Calculated properties

formula	symmetry	case	theory	remark	average electron effective mass [m_e]
rhombohedral TiRuO$_3$	R3c, #161	-	r2SCAN+rVV10	-	1.42
monoclinic BiSbSeTe$_2$	Pm, #6	-	PBE	-	0.14
trigonal ordered Hf$_{0.75}$Zr$_{0.25}$S$_2$	P-3m1, #164	two-dimensional crystal, 2-layer	revPBE	-	0.44
InGaAl4P6	Cm	-	PBEsol	doubtful	0.33
tetragonal CsSrBrCl$_2$	P4mm, #99	-	rev-vdW-DF2	-	0.39
HfGe2SiO8	Pm	-	r2SCAN+rVV10	-	0.45
NbPO5	P4/nmm	-	PBEsol	doubtful	1.64
HfZrS2Se2	P2/m	-	LDA	doubtful: the gap is so narrow that the bands may be inverted	0.37
cubic CsKSiF$_6$	F-43m, #216	-	LDA	-	0.52
monoclinic ordered YScAl$_{0.5}$In$_{0.5}$N$_3$	C2, #5	-	PBE	-	0.41
Ti4PdPt3Si4	P-43m	-	AM05	-	0.52
monoclinic GaAl$_5$PAs$_5$	Pm, #6	-	PBE	-	0.33
WMoS2Se2	Pm	sheet, 2 layers	LDA	doubtful	0.80
monoclinic Zr$_3$S$_4$Se$_2$	C2/m, #12	two-dimensional crystal, 2-layer	PBE+D3(BJ)	doubtful	0.45
orthorhombic TiSiO$_4$	Cmmm, #65	-	PBEsol	-	0.81
orthorhombic ZnCdSnO$_4$	Pmc2$_1$, #26	-	RPBE	-	0.17
orthorhombic ordered AlGaMg$_{0.5}$Zn$_{0.5}$O$_4$	Imm2, #44	-	r2SCAN+rVV10	-	0.33
tetragonal ordered Hf$_{0.5}$Zr$_{0.5}$GeO$_4$	I-4m2, #119	-	LDA	-	0.52
trigonal PbGe$_2$Si$_3$C$_6$	P31m, #157	-	LAK	-	0.45
monoclinic NbMoReS$_6$	Cm, #8	two-dimensional crystal, 1 monolayer	PBE+D3(BJ)	doubtful	0.75
monoclinic Ag$_2$CO$_3$	-	-	PBEsol	-	0.78
tetragonal CsRbSnBr$_2$Cl$_4$	I-4m2, #119	-	PBE	-	0.54
monoclinic ordered AlP$_{0.25}$As$_{0.75}$	Cm, #8	-	PBE	doubtful	0.32
monoclinic ordered Al$_{0.5}$In$_{1.5}$O$_3$	Cm, #8	-	PBE	-	0.18